Calculated properties

1. η2-AlCu (space group C2/m, No. 12), neutral vacancy on the Cu sublattice (site 1 of 3), supercell of 30 atoms, under aluminum-rich conditions: rev-vdW-DF2 (remark: doubtful: it includes the strain energy of another functional's geometry) defect formation energy 0.37 eV